Calculated properties

Q: What does r2SCAN+rVV10//rev-vdW-DF2 give for the surface reaction SiH₃Cl_ad → SiH₃_ad + Cl_ad on Si-terminated WSi₂(112) (tetragonal phase) in the presence of 6.4 coadsorbed Br per nm² (surface cell area 1.24 nm²) (remark: the same calculation in rev-vdW-DF2 missed its lab check on clean surfaces' barriers; the layer has a lower arrangement that the search missed; the surface itself rearranges; the layer rearranges into a higher form than its reference, and a lower one may exist)?
A: The transition-state energy referenced to the vapor-phase reactant is 1.44 eV.

Q: What does LAK on r2SCAN geometries give for an O atom (neighbours Zn at 1.91 Å (which has 4 O), Ga at 1.94 Å (4 O), Zn at 2.14 Å (5 O), In at 2.15 Å (6 O); 3.27 Å from the defect) at an O vacancy with two H 2.4 and 2.7 Å away (charge +1; as H2; the missing O was bonded to 1 In, 1 Ga and 1 Zn; the metals nearest to the vacant site are Ga at 2.0 Å, Zn at 2.0 Å, In at 2.9 Å, Ga at 3.1 Å and Ga at 3.2 Å) in amorphous In-Ga-Zn-O (In:Ga:Zn = 1:2:1) (remark: a learned potential made the glass; this form is never the stable one in HSE06)?
A: The s-orbital spin population in the atom's PAW sphere is 0.003 electrons and the p-projected spin density integrated over the atomic PAW sphere is 0.042 electrons.

Task: estimate the HSE06 hybrid DFT result for substitutional indium on the hafnium site neighboring hydrogen in an interstitial position in monoclinic hafnium dioxide (charge +1, spin 1/2, about C1 symmetry, nucleus: In with 6 O at 2.07 to 2.33 Å, part of the defect, 2.51 Å from the atom with the most spin) (remark: the isotropic part lacks core polarization).
Answer: smallest-magnitude principal component of the indium-115 hyperfine interaction -115 MHz, indium-115 hyperfine tensor eigenvalue with the second-largest absolute value -122 MHz and largest-magnitude principal value of the ¹¹⁵In hyperfine tensor -123 MHz

Task: estimate the HSE06 on r2SCAN geometries result for an In atom (bonded to 5 O; to 6 O without the defect; 2.25 Å from the defect) at an O vacancy (charge +2; the missing O was bonded to 4 In and 1 Zn; nearest metals In at 2.3 Å, In at 2.3 Å, Zn at 2.4 Å, In at 2.4 Å and In at 2.5 Å) in a-InZnO (In:Zn = 2:1) (remark: such values missed their lab check, which had only other elements; a learned potential made the glass).
Answer: ¹¹⁵In C_Q -240 MHz

Task: estimate the optB88-vdW//rev-vdW-DF2 result for the reaction RhO(hfac)* → RhO* + hfac* on Rh(100) (hfac: hexafluoroacetylacetonate) (remark: this method puts whole depositions too far uphill).
Answer: ΔE_rxn (species adsorbed separately) 0.22 eV

Q: What does DD-PBE0 on HSE06 geometries give for substitutional selenium on the carbon site in 4H-carborundum (4H polytype, charge +1, spin 1/2, on the hexagonal site of C, about Cs symmetry, nucleus: C with 4 Si at 1.85 to 1.89 Å, 4.4 Å from the atom with the most spin, mean of 3 alike)?
A: The isotropic ¹³C hyperfine coupling constant is 21.2 MHz, the ¹³C anisotropic hyperfine parameter b (A∥ = a + 2b) is 0.92 MHz and the site spin magnetisation (Voronoi-cell integration) is 0.011 electrons.

Task: estimate the harmonic transition-state theory on r2SCAN+rVV10//rev-vdW-DF2 result for the surface reaction SiH₃CH₃(ads) → SiH₂CH₃(ads) + H(ads) on Ni/Si-terminated NiSi(111) initially covered with PF₃ at 2.6 per nm² (surface cell area 1.16 nm²) (remark: the same calculation in rev-vdW-DF2 missed its lab check on clean surfaces' barriers).
Answer: log10 of the forward rate constant in s⁻¹ at 200 °C 8.9, log10 of the forward rate constant in s⁻¹ at 300 °C 9.4, log10 of the forward rate constant in s⁻¹ at 400 °C 9.8 and log₁₀ of the reaction probability per gas-surface collision at 300 °C, without blocking by the layer -2.7

Q: What does r2SCAN+rVV10 give for a surface Ir atom (bonded to 9 Ir, and to N of the adsorbate; 0.2 Å above the adsorbate-free surface's top heavy atom; one of 3 alike) beside intact adsorbed Ta(NtBu)(NEt2)3 on bare (111)-oriented iridium surface (surface coverage 0.63 nm⁻²)?
A: The lower end of the Ir–Ir bond-length range is 2.69 angstrom, the longest Ir–Ir bond length is 2.81 angstrom and the surface–adsorbate Ir–N bond length is 2.18 angstrom.

Q: What does DFT (PBEsol) give for layered hexagonal (held flat) AlN with Be on 8.33% of the cation sites and Ti on 8.33% of the cation sites (stress-free, one quasi-random Al40Be4Ti4N48 cell) (remark: not checked against measurements)?
A: The cell parameter a is 3.282 angstrom and the c lattice parameter is 4.183 angstrom.

Q: What does r2SCAN ΔSCF on r2SCAN+rVV10 geometries give for a Cl atom (bonded to 3 Co of the surface) of the adsorbed product of the step TaCl5 → TaCl4* + Cl* on bare (0001)-oriented cobalt surface (surface coverage 1.19 nm⁻²) (remark: not checked against measurements; the product may have lower forms)?
A: The ΔEB(Cl 2p3/2) + Φ(adsorbate-free surface), relative to the average over 5 Cl bonded to Ta in gaseous TaCl₅ is -2.32 eV, the initial-state part of the Cl 2p3/2 shift (relative to Cl bonded to Ta in gaseous TaCl5, a mean over 5 such atoms, after adding the adsorbate-free surface's work function) is 0.24 eV and the final-state (screening) part of the Cl 2p3/2 shift (relative to Cl bonded to Ta in gaseous TaCl5, a mean over 5 such atoms, after adding the adsorbate-free surface's work function) is -2.56 eV.

Task: estimate the r2SCAN+rVV10 result for an isolated Co adatom at the B-type step (triangular microfacet) on Os(0001).
Answer: nearest-neighbor Os distance at the step foot 2.43 angstrom, Bader charge at the step's foot 0.32 e and absolute Hirshfeld spin magnetic moment at the base of the step 2.09 Bohr magnetons

Task: estimate the RPBE//r2SCAN+rVV10 result for the reaction C3H8(g) → CH(CH3)2* + H* (dissociative adsorption; CH(CH3)2 goes to the In atom and H to the N atom) at two bonded surface atoms (bare In and bare N) on clean InN(10-10) (1.61 nm² cell) (remark: not checked against measurements).
Answer: adsorption energy before reaction (negative if bound) 0.28 eV and reaction energy from separated reactants to product -0.86 eV

Task: estimate the HSE06 hybrid DFT result for substitutional lanthanum on the hafnium site neighboring substitutional titanium on the hafnium site in hafnium zirconate [Pc, No. 7] (polar orthorhombic phase, Hf and Zr in alternate (001) planes, charge 0, spin 1/2, about C1 symmetry, nucleus: Zr with 7 O at 2.03 to 2.29 Å, 2.26 Å from the atom with the most spin) (remark: hardly checked against measurements for such a metal; a lower, rearranged state exists; the isotropic part is numerically unsure by about 3 MHz; the isotropic part lacks core polarization).
Answer: ⁹¹Zr isotropic hyperfine coupling constant 6.26 MHz

Task: estimate the result of a mean-field microkinetic model on RPBE//rev-vdW-DF2 (worse than guessing on published processes) for two-step (AB) thermal ALD of Ru on single-crystal Ru(0001), A = Ru(CO)₅, B = HCHO (doses: 10 Pa for 2 s then 100 Pa for 10 s, with 5 s purges) (remark: this model missed its lab check; the model has no sink for the precursor's carbon, so any that stays limits growth; unlimited, CVD-like growth from an endless supply of gas, with solid C favoured; not yet steady).
Answer: net growth per cycle (GPC) of Ru at 400 °C 34000 atoms/nm²

Task: estimate the LAK on r2SCAN geometries result for a Zn atom (bonded to 3 O and 1 H; to 4 O without the defect; 1.88 Å from the defect) at an O vacancy holding one H (charge -1; as H on metal; the missing O was bonded to 1 Ga and 2 Zn; nearest metals Ga at 1.7 Å, Zn at 2.0 Å, Zn at 2.3 Å, Zn at 2.8 Å and Ga at 3.6 Å) in a-GaZnO (Ga:Zn = 1:1) (remark: such values missed their lab check; a learned potential made the glass; it may ionize in a larger cell; metals trap two of the electrons).
Answer: ⁶⁷Zn quadrupole coupling C_Q (eQV_zz/h) -25.1 MHz

Task: estimate the r2SCAN meta-GGA result for chromium in an interstitial position in tungsten semicarbide [P3̄1m, No. 162].
Answer: Cr Bader charge 0.57 e, Cr site moment, m(Cr) 0 Bohr magnetons, relaxation volume 11.1 Å³, shortest chromium-carbon distance 2.13 angstrom and shortest chromium-tungsten distance 2.27 angstrom

Task: estimate the HSE06 on r2SCAN geometries result for an H atom (neighbours Zn at 1.73 Å (which has 4 O), In at 1.96 Å (5 O); nearest O at 2.51 and 2.61 Å) at an O vacancy holding one H (charge -1; as H on metal; the missing O was bonded to 1 In, 1 Ga and 1 Zn; nearest metals Zn at 1.5 Å, In at 2.1 Å, Ga at 2.5 Å, Zn at 3.3 Å and Zn at 3.4 Å) in amorphous In-Ga-Zn oxide (In:Ga:Zn = 5:1:3) (remark: such values missed their lab check, which had only other elements; a learned potential made the glass; it may ionize in a larger cell; metals trap two of the electrons, and in HSE06 such forms are almost never as stable as charge +1).
Answer: electric quadrupole coupling constant C_Q of the ²H nucleus 0.037 MHz and EFG asymmetry parameter η 0.86

Q: What does r2SCAN on HSE06 geometries give for substitutional silicon on the aluminum site neighboring a nitrogen vacancy in wurtzite aluminium nitride (charge -1, spin 1/2, about Cs symmetry, nucleus: N with 1 Si at 1.87 Å and 3 Al at 1.90 to 1.93 Å, 4.13 Å from the atom with the most spin, mean of 2 alike) (remark: in a test radical the isotropic part was over 25% off the all-electron value)?
A: The ¹⁴N isotropic hyperfine coupling constant is 11.1 MHz and the ¹⁴N anisotropic hyperfine constant b (A∥ = a + 2b) is 0.97 MHz.

Task: estimate the r2SCAN meta-GGA result for the asymmetric 48.9° grain boundary (1 -4 0)/(-10 -2 7) (Σ51) in fluorite PtAl2 (remark: not checked against measurements).
Answer: specific grain boundary energy 0.98 J/m^2

Q: What does r2SCAN ΔSCF give for substitutional aluminum on the zirconium site neighboring substitutional lanthanum on the zirconium site in monoclinic zirconium oxide (charge -2, atom: O with 1 Al at 1.84 Å, 1 Zr at 2.07 Å and 1 La at 2.32 Å, 1.8 Å from the defect) (remark: such values missed their lab check)?
A: The oxygen 1s core-electron binding energy minus its value at the same site in the defect-free lattice is -0.89 eV, the ΔEB(O 1s) relative to the perfect-crystal O site average is -1.11 eV, the initial-state O 1s binding-energy shift with respect to the corresponding site in the pristine crystal is -1.08 eV and the final-state contribution to the O 1s core-level shift relative to the same site in the perfect crystal is 0.19 eV.

Q: What does HSE06 (relaxed in HSE06) + transition-state theory with r2SCAN prefactors give for a-In-Ga-Zn-O (In:Ga:Zn = 2:3:1) containing an H_i defect (174-atom supercell, sample 2) (remark: a learned potential made the glass; the activation energy is too high, to judge by measurements)?
A: The log10 D0 (cm²/s), q = +1, 100–400 °C is -1.6.

Q: What does optB88-vdW//rev-vdW-DF2 give for an adlayer of PtCp on Pt(111) (surface cell area 1.69 nm²) (remark: not checked against measurements)?
A: The E_form per adsorbate (mean, 5.3 nm⁻², reference states Pt(s), CH₄(g), H₂(g)) is 5.84 eV.

Task: estimate the r2SCAN meta-GGA result for C at a vacancy trap on the N sublattice of niobium mononitride [P6̄m2, No. 187] (C with 6 Nb and 2 N neighbors) (remark: rough, from a coarse k-mesh).
Answer: relaxation volume 0.9 Å³

Q: What does RPBE//rev-vdW-DF2 give for Hf(HN(CH3)2)(N(CH3)2)3N adsorbed on Hf/N-terminated HfN(100) (remark: the same calculation in rev-vdW-DF2 missed its lab check)?
A: The reaction energy to form it from solid hafnium and gaseous CH₄, NH₃ and H₂ is 6.62 eV.